gaseous Nb(NEt2), name: (diethylamido)niobium by G0W0@ωB97X-D3(BJ)//ωB97X-D3(BJ) (remark: not checked against measurements) → BE of occupied level 7 (levels counted from the highest, degeneracies grouped) 13.1 eV, BE of occupied level 8 (levels counted from the highest, degeneracies grouped) 13.5 eV, BE of occupied level 9 (levels counted from the highest, degeneracies grouped) 14.3 eV, BE of occupied level 10 (levels counted from the highest, degeneracies grouped) 15.6 eV, BE of occupied level 11 (levels counted from the highest, degeneracies grouped) 15.9 eV, BE of occupied level 12 (levels counted from the highest, degeneracies grouped) 18.8 eV
gaseous BH(OH), name: hydrido(hydroxo)boron by G0W0@ωB97X-D3(BJ)//ωB97X-D3(BJ) (remark: not checked against measurements) → BE of occupied level 7 (levels counted from the highest, degeneracies grouped) 20.1 eV, BE of occupied level 8 (levels counted from the highest, degeneracies grouped) 33.0 eV